DFT results

| formula | space group | system | theory | work function [eV] |
|---|---|---|---|---|
| Mn3Co2 | No. 166 | (20-25) facet | r²SCAN | 3.8 |
| VCr2P3 | No. 193 | (10-10) facet | r²SCAN | 4.9 |
| CdZr2O2 | No. 139 | (105) facet | r²SCAN | 3.5 |
| Sc6Ru8Ir8Si7 | No. 225 | (100) facet | r²SCAN | 4.5 |
| MnPt2 | I4/mmm | (103) surface | r²SCAN | 5.1 |
| L10 MnGa | P4/mmm | (201) surface | r²SCAN | 4.3 |
| YCo4Si2 | No. 136 | (310) facet | r²SCAN | 3.9 |
| Ni2BeSi | No. 4 | (10-1) facet, spin polarization neglected | r²SCAN | 4.7 |
| Fe5AlB2 | No. 140 | (114) facet | r²SCAN | 4.3 |
| ZrWN2 | No. 12 | (101) facet | r²SCAN | 3.1 |
| FeIr2Be | No. 225 | (331) facet | r²SCAN | 5.0 |
| Co2NiZnGa2 | P-3m1 | (11-20) surface | r²SCAN | 4.8 |
| Mn3NiSi | No. 198 | (100) facet | r²SCAN | 4.0 |
| MgMn2N2 | No. 12 | (11-2) facet | r²SCAN | 3.7 |
| LiFeCo2 | No. 123 | (211) facet | r²SCAN | 3.2 |
| Zr2AgB3 | No. 160 | (0001) facet | r²SCAN | 3.4 |